According to PBE+D3, Ca3SSe2 (space group P-6m2, No. 187) has an isotropic shear modulus μ (Hill approximation) of 31.89 GPa, a modulus of elasticity (Hill average) of 79.56 GPa, a stiffness matrix element C11 of 90.95 GPa, a stiffness matrix element C12 of 33.03 GPa and a stiffness matrix element C13 of 27.38 GPa.
According to SevenNet-0 (machine-learned potential), MgZnTe2 (space group P4/mmm) has an isotropic shear modulus μ (Hill approximation) of 23.05 GPa, a modulus of elasticity (Hill average) of 61.13 GPa, a stiffness matrix element C11 of 90.42 GPa, a stiffness matrix element C12 of 45.93 GPa, a stiffness matrix element C13 of 41.36 GPa and a stiffness matrix element C33 of 89.65 GPa.